Simulation summary

Within r²SCAN, Cu3Ga in P63/mmc is found to have a cell volume per atom of 12.1 A^3/atom. Within r2SCAN with spin-orbit coupling, orthorhombic LiCa2AlC2 in #72 is found to have a band gap calculated with r2SCAN including spin-orbit coupling of 0.92 eV. tetragonal Pt5SeS4 in #84 (temperature: 600, bands: hse06, carriers: holes, doping: 19) was studied in strained cells' levels (r2SCAN, without spin-orbit coupling), where its hole deformation potential equals 1.9 eV. Within r²SCAN, monoclinic HfIr2B2 in #9 is found to have a shear modulus of elasticity of 137 GPa and an E-modulus of 352 GPa. Within r2SCANh, chalcopyrite ZnSiAs2 in I-42d is found to have a computed electronic band gap of 1.86 eV. Experimentally, it has a band gap of 1.7 eV (chalcopyrite, 298 K). tetragonal CuAl2 in #123 was studied in r2SCAN+rVV10, where its net magnetic moment μ equals 0.00 μB/atom. Within r²SCAN, monoclinic Na3Y2ScS6 in #12 is found to have a net magnetic moment μ of 0.00 μB/atom. ZnSi2S in R3m was studied in r2SCAN+rVV10, where its cell volume per atom equals 19.8 A^3/atom. triclinic Ge8Se7S in #2 was studied in self-consistent phonons (a learned potential corrected by r2SCAN+rVV10, on DFT's structure as the potential relaxed it when warm), where its vibrational free energy at 300 K from SCPH with an r2SCAN-corrected potential equals -39.9 meV per atom, its equilibrium volume at 300 K (SCPH, r2SCAN-corrected MLIP) equals 23.54 A^3/atom and its σ^A (300 K, SCPH, r²SCAN+rVV10-corrected ML potential) equals 0.23. Within r2SCAN+rVV10, rhombohedral Sc2Te2Se in #166 is found to have a heat of formation of -1.55 eV atom⁻¹. Within HSE06, tetragonal YAg2Zn2V3O12 in #142 is found to have a computed Eg^dir of 3.45 eV. Within r2SCAN, for the best-conducting or the mean polarisation, tetragonal BaBi2 in #139 (remark: above a zero of ε1 at 4.68 eV that is too damped to count) is found to have a lowest plasmon energy for the electric field along the most conductive direction or averaged over directions of 10.54 eV.